We ran r2SCAN with independent particles and HSE06's gap on Al$_{2}$V$_{4}$O$_{9}$ (#165) and found that its IPA optical dielectric constant is 6.99 and its theoretical maximum solar cell efficiency for a film 30 nm thick is 14.59 %.